Calculated properties

Be2SrCs2F8 (R-3m, rhombohedral) by optPBE-vdW (remark: doubtful: it includes the strain energy of another functional's geometry) => ΔEf -3.51 eV atom⁻¹
AgC4N3 (Ima2, orthorhombic), at 6 GPa by MS1 (remark: doubtful) => harmonic average of the effective mass of holes over crystal directions 1.652 m0